WNb$_3$S$_7$Te (space group Pm), P = 3 GPa
functional: GFN1-xTB (tight binding)
density of states within about 0.4 eV of the Fermi level: 0.732 states/eV per atom

Zr$_8$CoPd$_3$ (space group P4/mmm), at the lattice parameters of Ti$_8$CoPd$_3$
functional: v2-sregTM
density of states within about 0.4 eV of the Fermi level: 0.695 states/eV per atom

CdIn$_3$Ir$_4$Rh$_4$Al$_4$ (space group P$\bar{4}$3m)
functional: r²SCAN
density of states within about 0.4 eV of the Fermi level: 0.323 states/eV per atom

SrFeRhAs$_2$ (space group F222), F222 ordering
functional: HSE
density of states within about 0.4 eV of the Fermi level: 0.293 states/eV per atom

Sc$_2$Pd$_2$Ge$_3$ (space group Cmcm), at the lattice parameters of Sc$_2$Ni$_2$Ge$_3$
functional: r²SCAN
density of states within about 0.4 eV of the Fermi level: 0.387 states/eV per atom

Al$_2$W$_2$O$_7$ (space group C2/m), P = 5 GPa
functional: r²SCAN+SOC
density of states within about 0.4 eV of the Fermi level: 0.225 states/eV per atom

SnIn4Te7 (space group P-3m1)
functional: GGA-PBEsol
density of states within about 0.4 eV of the Fermi level: 0.365 states/eV per atom

HfZr$_2$VN$_4$ (space group Cm), uniaxially strained by +1.5% along [100], zero transverse strain
functional: GGA-PBEsol
density of states within about 0.4 eV of the Fermi level: 0.411 states/eV per atom
largest spin moment on one atom: 0.993 μB
energy relative to the unstrained cell: 3.481 meV/atom
uniaxial stress, positive in tension: 6.802 GPa

Y$_5$Ti$_3$N$_8$ (space group R$\bar{3}$m), uniaxially strained by +1.6% along [1$\bar{1}$00], zero transverse strain
functional: r²SCAN
density of states within about 0.4 eV of the Fermi level: 0.287 states/eV per atom
energy relative to the unstrained cell: 3.774 meV/atom
uniaxial stress, positive in tension: 5.925 GPa

HfTi$_2$Zn$_2$Al$_2$ (space group C2/m)
functional: r²SCAN
density of states within about 0.4 eV of the Fermi level: 0.694 states/eV per atom
energy relative to the Cmmm order: 1.081 meV/atom

Am (space group I4/mmm)
functional: WC
density of states within about 0.4 eV of the Fermi level: 1.797 states/eV per atom
largest spin moment on one atom: 5.912 μB

Mn3ZnC2 (space group P63/mmc), spins ferromagnetic
functional: DFT-LDA
density of states within about 0.4 eV of the Fermi level: 0.693 states/eV per atom
spin polarisation near the Fermi level: -2.08 %
largest spin moment on one atom: 1.845 μB

CdCu$_7$O$_8$ (space group P3m1), biaxially strained by -1% in the (0001) plane
functional: r²SCAN
density of states within about 0.4 eV of the Fermi level: 1.007 states/eV per atom
energy relative to the unstrained cell: 1.040 meV/atom
mean in-plane stress, positive in tension: -1.424 GPa

CsCl-type MnRh
functional: HSE
density of states within about 0.4 eV of the Fermi level: 0.655 states/eV per atom
spin polarisation near the Fermi level: 45.79 %
largest spin moment on one atom: 4.133 μB
experimental value: MnRh (tetragonal CuAu (L1_0) type, P4/mmm): ordered moment = 2.3 μB (for Mn, 77 K, neutron diffraction)

Hf2TiVO8 (space group Pmm2), +1.6% uniaxial strain along [010]
functional: DFT-LDA
density of states within about 0.4 eV of the Fermi level: 0.256 states/eV per atom
spin polarisation near the Fermi level: 78.35 %
largest spin moment on one atom: 0.858 μB

Ru$_3$PtNi$_2$ (space group Pmma)
functional: rev-vdW-DF2+SOC
density of states within about 0.4 eV of the Fermi level: 1.434 states/eV per atom

ZrNb2WS8 (space group P3m1)
functional: GFN1-xTB (tight binding)
remark: doubtful: it relaxed to a cell whose proportions differ from the given one's by over 8%
density of states within about 0.4 eV of the Fermi level: 0.674 states/eV per atom

TaW$_4$MoAs$_6$ (space group P3m1), +1.6% [0001] uniaxial strain
functional: GGA-PBEsol
density of states within about 0.4 eV of the Fermi level: 0.935 states/eV per atom
energy relative to the unstrained cell: 3.502 meV/atom
uniaxial stress, positive in tension: 4.490 GPa

HfZr$_2$Ni$_4$Ge$_4$ (space group Immm), +1% [100] uniaxial strain
functional: GGA-PBEsol
density of states within about 0.4 eV of the Fermi level: 0.435 states/eV per atom
energy relative to the unstrained cell: 1.032 meV/atom
uniaxial stress, positive in tension: 2.240 GPa

Ti$_3$Rh$_6$SnGe$_2$ (space group Immm)
functional: HSE
density of states within about 0.4 eV of the Fermi level: 0.240 states/eV per atom

TaWMo$_2$Se$_8$ (space group P$\bar{6}$m2)
functional: rev-vdW-DF2
density of states within about 0.4 eV of the Fermi level: 0.226 states/eV per atom

Mn$_2$N (space group Pbcn), spin polarization neglected
functional: r²SCAN
density of states within about 0.4 eV of the Fermi level: 1.300 states/eV per atom
energy relative to the ferromagnetic start: 608.7 meV per Mn atom

KGe$_6$ (space group Cmcm)
functional: HISS
density of states within about 0.4 eV of the Fermi level: 0.263 states/eV per atom

PbCoS$_2$ (space group P4/nmm), collinear AFM, moments changing sign from one (100) plane to the next
functional: GAM
density of states within about 0.4 eV of the Fermi level: 0.645 states/eV per atom